Computed values

Q: What does r2SCAN+rVV10 give for a surface Si atom (bonded to 4 Ni and Si, and to Cl of the adsorbate; level with the adsorbate-free surface's top heavy atom) beside intact adsorbed BCl3 on bare NiSi(010), in the setting Pnma, whose b is the shortest axis (coverage 0.89 per nm²) (remark: the thin slab distorts; the surface is metastable, as it has a lower form; at best metastable, as a reacted form is lower)?
A: The shortest Si–Ni bond length is 2.26 Å, the maximum bond distance r_max(Si–Ni) is 2.38 Å, the Si-Si bond distance is 2.46 Å and the surface–adsorbate Si–Cl bond length is 2.29 Å.